Calculated properties

Within optB86b-vdW on r²SCAN geometries, Mg diffusion via vacancies in ScAl (Pm-3m, No. 221) (Al-substitutional, in a pair with V_Al, rich limits at Δμ_i = 0 or zero vacancy formation energy, whichever is reached first, without other compounds) (remark: the same calculation in r2SCAN missed its lab check; the whole cell distorts, so it may depend on the cell's size; an upper bound; diffusion in real samples may be far faster) is found to have an activation energy of diffusion with equilibrium vacancies, Sc-rich of 3.12 eV and an activation energy of diffusion with equilibrium vacancies, Al-rich of 4.07 eV.
Within r2SCAN meta-GGA, Cd migration by the vacancy mechanism in RuSi (Pm-3m) (on Si's site, paired with a vacancy of Si, rich limits set by the pure elements or spontaneous vacancies, ignoring other compounds) (remark: this method missed its lab check; may not be converged with the cell's size; diffusion in real samples may be far faster) is found to have an activation energy of diffusion with equilibrium vacancies, Ru-rich of 2.47 eV and an activation energy of diffusion with equilibrium vacancies, Si-rich of 2.74 eV.
Within optB86b-vdW on r²SCAN geometries, Hf diffusion via vacancies in Ni2Al3 (P-3m1, No. 164) (Al-substitutional, in a pair with V_Al, rich limits at Δμ_i = 0 or zero vacancy formation energy, whichever is reached first, without other compounds) (remark: the same calculation in r2SCAN missed its lab check; an upper bound; diffusion in real samples may be far faster) is found to have an activation energy of diffusion with equilibrium vacancies, Ni-rich of 2.37 eV and an activation energy of diffusion with equilibrium vacancies, Al-rich of 3.39 eV.
Within r2SCAN meta-GGA, Ir diffusion via vacancies in zirconium (P63/mmc, No. 194) (substitutional on the Zr site, paired with V_Zr) (remark: this method missed its lab check on differences between solutes) is found to have an intrinsic diffusion activation energy (equilibrium vacancies) of 3.07 eV and a Q at fixed vacancy concentration of 0.78 eV.
Within PBEsol on r²SCAN geometries, Rh diffusion via vacancies in titanium disilicide (Cmcm, No. 63) (on the Si site, paired with a V_Si, axes a < c < b, rich limits from the pure elements or spontaneous vacancy formation, competing phases ignored) (remark: the same calculation in r2SCAN missed its lab check; diffusion in real samples may be far faster) is found to have an activation energy of diffusion with equilibrium vacancies, Ti-rich of 1.47 eV and an activation energy of diffusion with equilibrium vacancies, Si-rich of 2.48 eV.
V_Al migration in OsAl (Pm-3m, No. 221) (self-diffusion, rich conditions limited only by precipitation of the pure elements or spontaneous vacancies, not by secondary compounds) was studied in optB86b-vdW on r²SCAN geometries (remark: the same calculation in r2SCAN missed its lab check; diffusion in real samples may be far faster), where its activation energy of diffusion with equilibrium vacancies, Os-rich equals 5.75 eV and its activation energy of diffusion with equilibrium vacancies, Al-rich equals 6.48 eV.
Within r2SCAN meta-GGA, Ti diffusion via vacancies in dipalladium silicide (P-62m, No. 189) (Pd-substitutional, in a pair with V_Pd, rich limits at Δμ_i = 0 or zero vacancy formation energy, whichever is reached first, without other compounds) (remark: this method missed its lab check; diffusion in real samples may be far faster) is found to have an activation energy of diffusion with equilibrium vacancies, Pd-rich of 2.83 eV and an activation energy of diffusion with equilibrium vacancies, Si-rich of 1.79 eV.
Within RPBE on r²SCAN geometries, Rh diffusion via vacancies in titanium mononitride (Fm-3m, No. 225) (N-substitutional, in a pair with V_N, rich limits at Δμ_i = 0 or zero vacancy formation energy, whichever is reached first, without other compounds) (remark: the same calculation in r2SCAN missed its lab check; diffusion in real samples may be far faster) is found to have an activation energy of diffusion with equilibrium vacancies, Ti-rich of 2.94 eV and an activation energy of diffusion with equilibrium vacancies, N-rich of 4.71 eV.